formula; space group; case; functional; remark; share of the ballistic conductance in the majority spin channel [%]
NbAs; I41md; free-standing 0.69 nm thick (100) film, 4 atomic layers, 300 K, current along [001]; RPBE on rescaled r2SCAN geometries; "not checked against measurements; functionals differ widely on its moments"; 51